formula	functional	remark	d(Rh-F) to the leaving ligand in the reactant [angstrom]	total WMBO to the leaving ligand	relaxed bond stiffness (inverse compliance) of the bond being cleaved [N/m]	QTAIM charge of the leaving ligand in the reactant [e]	ΔE_elec for dissociation into unrelaxed fragments [kJ/mol]
gas-phase reaction RhF → Rh + F	PBE0-D3(BJ)	spin-orbit coupling is treated only roughly	1.936	0.60	281	-0.67	407